compound; space group; method; orbital moments (spins along c, Mn) [μB]; orbital moments (spins along a, Mn) [μB]
MnZn₂Ge; No. 123; r2SCAN + SOC; 0.015; 0.018